DFT results

Au (gold) (Fm3̄m), B_i at the 1/2⟨110⟩ 60° dislocation, b = 1/2⟨110⟩, line direction ⟨110⟩, slip plane (111), defect spacing of 8.7 Å along the line | PBEsol | d_NN(B) in the bulk 2.15 angstrom | q_Löwdin(B), bulk -1.17 e